Simulation summary

With DFT (PBEsol), we obtain for monoclinic As2Rb3(110) surface (space group C2/c, No. 15) (thickness t = 6.3 Å) a DOS within ~0.2 eV of E_F of 0.529 states/eV per atom.